Simulation summary

FeCo2Pt3 in Cm
functional: MACE-MPA-0 (machine-learned potential)
remark: doubtful
atomic volume: 14 Å³ per atom

Sc4IrCu3 in P4/mmm, no. 123
functional: r²SCAN
atomic volume: 17 Å³ per atom